First-principles data

At the hybrid DFT (HSE06) level, Ba5Sn (space group No. 123) (constrained to the Ba5Ga lattice) shows a calculated E_g of 0.0 eV.